Simulation summary

compound  space group  system  theory  remark  result
KRuO3  P21/c, no. 14  -  optB86b-vdW  doubtful  maximum spin magnetic moment on a single atom 0.147 μB
Ca4Bi2O  I4/mmm  +3% biaxial strain in the (100) plane  HSE06  -  calculated Eg 1.31 eV
SnPb5Se5Te  P3m1, no. 156  -  PET-MAD-S 1.6 (machine-learned potential)  without LO-TO splitting  highest Γ-point phonon frequency 160 cm⁻¹
BeCdSe2  I-42d, no. 122  -  LDA  -  hole eff. mass (directional harmonic avg.) 0.351 m0
carbon diselenide (CSe2)  Pa-3, no. 205  -  HSE06  doubtful: it includes the strain energy of another functional's geometry  energy relative to the R-3c phase 1056 meV atom⁻¹
C12H9NOS2  P21/c  -  HSE06+D3  -  shortest N–neighbor distance in the first coordination shell 1.368 angstrom; maximum first-shell bond length around nitrogen 1.440 angstrom
LaGaSe2  Cm, no. 8  -  PBEsol  -  effective mass of electrons 0.48 m0
Zr6CSb  R-3, no. 148  -  PBEsol  -  elastic modulus C33 196.4 GPa; elastic modulus C44 46.70 GPa; VRH Poisson's ratio 0.300; vL (polycrystal) 5.065 km/s; transverse wave speed cT in a polycrystalline solid 2.705 km/s; θD^el 330.0 K